{"compound": "gas-phase ion-pair formation e⁻ + Se(NH2)(OiPr) → Se(OiPr)⁺ + NH2⁻ + e⁻", "method": "B2GP-PLYP-D3(BJ)//ωB97X-D3(BJ)", "remark": "not checked against measurements", "thermochemical threshold at 0 K [eV]": 10.14}